First-principles data

Task: estimate the HSE06 + spin-orbit coupling result for electron carriers in Ca6Si2O (space group Fm-3m, #225).
Answer: Seebeck coefficient at 300 K (doping 1e+18 per cm³) -368 μV/K, Seebeck coefficient at 300 K (doping 1e+19 per cm³) -182 μV/K and Seebeck coefficient at 300 K (doping 1e+20 per cm³) -57 μV/K

Task: estimate the r²SCAN + spin-orbit coupling result for hole carriers in BiMgO3 (space group R3, #146) (remark: The undoped crystal's own electrons and holes change the coefficient by 10 μV/K or more up to 10¹⁸ per cm³ at 900 K, and the second set's often at heavier doping and lower temperature too. Those values hang on the gap, and on giving electrons and holes the same relaxation time. r2SCAN usually makes a gap too narrow. HSE06 gives these bands a gap of 1.97 eV).
Answer: Seebeck coefficient at 300 K (doping 1e+18 per cm³) 697 μV/K, Seebeck coefficient at 300 K (doping 1e+19 per cm³) 499 μV/K, Seebeck coefficient at 300 K (doping 1e+20 per cm³) 301 μV/K and Seebeck coefficient at 300 K (doping 1e+21 per cm³) 108 μV/K